1. C2H6 adsorbed on bare Ge(100), with buckled dimers (p(2×2)), coverage 0.78 per nm², intact: HSE06-D3//r²SCAN+rVV10 (remark: the same calculation in r2SCAN+rVV10 missed its lab check) adsorption energy, defined as E(adsorbate/surface) − E(surface) − E(free adsorbate) -0.35 eV
2. HF on α-cristobalite SiO2 (101) with 4.9 F per square nanometre, adsorbed without dissociation, 0.61/nm²: ωB97M-V//r²SCAN+rVV10 (remark: not checked against measurements) adsorption energy, defined as E(adsorbate/surface) − E(surface) − E(free adsorbate) -0.22 eV
3. SiH3(NEt2) adsorbed on bare NiSi(010), in the setting Pnma, whose b is the shortest axis, coverage 0.89 per nm², intact: rev-vdW-DF2 (remark: not checked against measurements; may include a relaxation of the slab itself; the thin slab distorts; the surface is metastable, as it has a lower form) adsorption energy, defined as E(adsorbate/surface) − E(surface) − E(free adsorbate) -1.98 eV
4. thiophene adsorbed on bare TiN(100), adsorbed without dissociation, 0.86/nm²: r²SCAN+rVV10 (remark: this method missed its lab check) adsorption energy, defined as E(adsorbate/surface) − E(surface) − E(free adsorbate) -1.29 eV